Simulation summary

PBEsol run on Fe2Ni3Ru in P4/mmm finished: cell parameter a = 2.503 Å, c-axis length = 10.76 Å, ρ_calc = 9.576 g/cm³, mean nearest-neighbour distance = 2.491 Å, average nearest-neighbor distance around Ni (CN = 12) = 2.514 Å